Simulation summary

Compound	Symmetry	Functional	Formation energy [eV/atom]
Zn3TeSe2	Cc, No. 9	r2SCAN	-0.7
LaYO2 (lanthanum yttrium oxide)	R-3m, No. 166	r2SCAN	-3.0
Y3C2 (yttrium carbide)	P-3m1, No. 164	optB86b-vdW	-0.4
LaAsTe	Pnma, No. 62	r2SCAN+rVV10	-1.5